{"compound": "a-InGaZnO4 (low density, 5.24 g/cc)", "system": "O atom (bonded to 2 Ga and 1 Zn at 1.77 to 1.94 Å), defect-free quenched configuration #1", "method": "r2SCAN", "remark": "such values missed their lab check; a learned potential made the glass", "quadrupole coupling C_Q of ¹⁷O [MHz]": 4.80, "field-gradient asymmetry η": 0.57}
{"compound": "amorphous InGaZnO_x (In/Ga/Zn molar ratio 1/3/2)", "system": "O atom (bonded to 1 In and 2 Ga; 3.91 Å from the defect) at interstitial H (charge +1; as a hydroxyl; nearest metals Ga at 2.4 Å, Zn at 2.6 Å, In at 2.6 Å, Ga at 2.7 Å and Zn at 2.9 Å)", "method": "LAK on r²SCAN geometries", "remark": "such values missed their lab check; a learned potential made the glass", "quadrupole coupling C_Q of ¹⁷O [MHz]": 4.85}
{"compound": "amorphous In-Ga-Zn oxide (In:Ga:Zn = 5:1:3)", "system": "O atom (bonded to 3 In; 3.67 Å from the defect) at an O vacancy holding one H (charge +1; as H on metal; the missing O was bonded to 3 In and 1 Zn; nearest metals In at 2.0 Å, In at 2.2 Å, Zn at 2.2 Å, In at 2.7 Å and In at 3.5 Å)", "method": "r2SCAN", "remark": "such values missed their lab check; a learned potential made the glass", "quadrupole coupling C_Q of ¹⁷O [MHz]": 6.14, "field-gradient asymmetry η": 0.45}
{"compound": "amorphous Ga2O3", "system": "O atom (bonded to 3 Ga; 3.45 Å from the defect) (the higher in coupling of 2 such) at an O vacancy holding one H (charge -1; as H on metal; the missing O was bonded to 4 Ga; nearest metals Ga at 1.2 Å, Ga at 1.5 Å, Ga at 3.2 Å, Ga at 3.4 Å and Ga at 3.4 Å)", "method": "HSE06 on r²SCAN geometries", "remark": "such values missed their lab check; a learned potential made the glass; metals trap two of the electrons, and in HSE06 such forms are almost never as stable as charge +1", "quadrupole coupling C_Q of ¹⁷O [MHz]": 5.08}
{"compound": "amorphous InGaZnO_x (In/Ga/Zn molar ratio 5/1/6)", "system": "O atom (bonded to 2 In and 1 Zn; 2.95 Å from the defect) at interstitial H (charge -1; as H on metal; nearest metals In at 1.9 Å, In at 2.0 Å, In at 2.2 Å, Zn at 2.9 Å and In at 3.5 Å)", "method": "HSE06 on r²SCAN geometries", "remark": "such values missed their lab check; a learned potential made the glass; usually not the lowest form at this charge; includes a lasting rearrangement of the glass", "quadrupole coupling C_Q of ¹⁷O [MHz]": 5.11}
{"compound": "amorphous ternary oxide containing gallium and zinc in a mole ratio of 1 to 2", "system": "O atom (bonded to 2 Ga and 1 Zn at 1.82 to 1.98 Å) (the lower in coupling of 2 such), defect-free quenched configuration #1", "method": "r2SCAN", "remark": "such values missed their lab check; a learned potential made the glass", "quadrupole coupling C_Q of ¹⁷O [MHz]": 4.60, "field-gradient asymmetry η": 0.69}
{"compound": "amorphous InGaZnO_x (In/Ga/Zn molar ratio 2/1/1)", "system": "O atom (bonded to 2 In, 1 Ga and 1 Zn; 2.97 Å from the defect) at an O vacancy holding one H (charge -1; as H on metal; the missing O was bonded to 3 In and 1 Zn; nearest metals Ga at 1.6 Å, In at 1.7 Å, In at 2.4 Å, Zn at 3.0 Å and In at 3.6 Å)", "method": "r2SCAN", "remark": "such values missed their lab check; a learned potential made the glass; metals trap two of the electrons, and in HSE06 such forms are almost never as stable as charge +1; the sign means little, as η is near 1", "quadrupole coupling C_Q of ¹⁷O [MHz]": 1.70, "field-gradient asymmetry η": 0.98}
{"compound": "amorphous InGaZnO_x (In/Ga/Zn molar ratio 2/2/1)", "system": "O atom (bonded to 1 In, 1 Ga and 2 Zn; 3.24 Å from the defect) at interstitial H (charge -1; as a hydroxyl; nearest metals Zn at 2.5 Å, Ga at 2.5 Å, In at 2.7 Å, Ga at 2.8 Å and Ga at 2.8 Å)", "method": "HSE06 on r²SCAN geometries", "remark": "such values missed their lab check; a learned potential made the glass; metals trap two of the electrons, and in HSE06 such forms are almost never as stable as charge +1", "quadrupole coupling C_Q of ¹⁷O [MHz]": -2.04}
{"compound": "amorphous ternary oxide containing indium and gallium in a mole ratio of 1 to 1", "system": "O atom (bonded to 3 Ga; 2.16 Å from the defect) at interstitial H (charge +1; as a hydroxyl; nearest metals In at 2.7 Å, In at 2.7 Å, In at 2.9 Å, Ga at 2.9 Å and In at 3.0 Å)", "method": "LAK on r²SCAN geometries", "remark": "such values missed their lab check; a learned potential made the glass", "quadrupole coupling C_Q of ¹⁷O [MHz]": 3.95}
{"compound": "amorphous ternary oxide containing indium and gallium in a mole ratio of 3 to 1", "system": "O atom (neighbours In at 2.11 Å (which has 5 O), In at 2.16 Å (5 O), In at 2.25 Å (5 O), In at 2.37 Å (5 O); 2.83 Å from the defect) at an O vacancy holding one H (charge +1; as H on metal; the missing O was bonded to 4 In; nearest metals In at 2.1 Å, In at 2.2 Å, In at 2.3 Å, In at 3.0 Å and Ga at 3.3 Å)", "method": "HSE06 on r²SCAN geometries", "remark": "such values missed their lab check; a learned potential made the glass; the sign means little, as η is near 1", "quadrupole coupling C_Q of ¹⁷O [MHz]": 2.43, "field-gradient asymmetry η": 0.90}
{"compound": "amorphous InGaZnO_x (In/Ga/Zn molar ratio 3/1/1)", "system": "O atom (bonded to 2 In and 2 Ga at 1.99 to 2.38 Å), defect-free quenched configuration #2", "method": "LAK on r²SCAN geometries", "remark": "such values missed their lab check; a learned potential made the glass", "quadrupole coupling C_Q of ¹⁷O [MHz]": 2.76}
{"compound": "amorphous InGaZnO_x (In/Ga/Zn molar ratio 3/2/1)", "system": "O atom (bonded to 3 In; to 4 In without the defect; 2.10 Å from the defect) at an O vacancy (charge +2; the missing O was bonded to 2 In and 1 Zn; nearest metals In at 2.3 Å, In at 2.6 Å, Zn at 2.8 Å, Ga at 2.9 Å and Ga at 3.4 Å)", "method": "LAK on r²SCAN geometries", "remark": "such values missed their lab check; a learned potential made the glass", "quadrupole coupling C_Q of ¹⁷O [MHz]": 4.62}